triclinic Ba₁₃Nb₁₄O₄₂ [P1̄] by r2SCAN -> formation energy -3.12 eV per atom
(110)-oriented tetragonal HfTi₂O₆ surface [P4₂/mnm] by r2SCAN -> ionization potential 7.67 eV
tetragonal MoBe₁₆Sn₇Ge₈As₃₂ [P4̄] by HSEsol -> mean atomic volume 20.5 Å³ per atom
rhombohedral ZnIn₂SnO₆ [R3] by DD-r2SCANH with spin-orbit coupling -> theoretical band gap Eg 3.94 eV
orthorhombic K₂PbTe₂ [Cmc2₁] by r2SCAN+rVV10 -> formation energy -0.92 eV per atom
cubic Ga₄As₃N [P4̄3m] by r2SCAN+rVV10 -> shear modulus μ 52 GPa, tensile modulus 130 GPa
monoclinic Zn₂Ta₂VO₈ [C2/c] by r2SCAN+rVV10 -> mean atomic volume 11.2 Å³ per atom
Cu15Ge4 [I-43d], (110) surface by r2SCAN -> surface energy per unit area 1.36 J/m^2
tetragonal AuCd₈In₁₅Ge₈As₃₂ [I4̄] by r2SCAN+rVV10 -> magnetic moment per atom 0.00 μB/atom
tetragonal Ru₄ZnP₂ [I4/mmm] by r2SCAN -> mass density 9.87 g/cc, decomposition energy (negative if stable) 191 meV per atom, crystal binding energy relative to isolated atoms 5.04 eV per atom, total DOS at the Fermi energy 0.62 per eV per atom
hexagonal Pt₇B₃ [P6₃mc] by r2SCAN -> theoretical band gap Eg 0.00 eV
orthorhombic Hf₄Bi₃Te [Pmmn] by r2SCAN+rVV10 -> formation energy -0.42 eV per atom
monoclinic Sm₂Fe₄Co₁₃ [C2/m] by r2SCAN -> formation energy -0.08 eV per atom
monoclinic Ag₂HgGeTe₂S₂ [C2] by HSE06 -> theoretical band gap Eg 0.75 eV
(100)-oriented orthorhombic ThGe₂ surface [Cmmm] by r2SCAN -> surface energy per unit area 1.10 J/m^2
cubic MgFe₂O₄ [Fd3̄m] by r2SCAN -> formation energy -2.00 eV per atom; vs experimental value: formation enthalpy -1438 kJ/mol (298 K)